Computed values

## NaCoPaO4 in No. 74
r2SCAN+U shifted to the HSE06 gap results
onset of direct absorption at 1 per μm: 4.56 eV
calculated onset above band gap: 0.14 eV
onset of direct absorption at 10 per μm: 4.98 eV
direct absorption at 589 nm: 0.00 per μm
efficiency of an ideal solar cell 0.5 μm thick by direct absorption: 0.0 %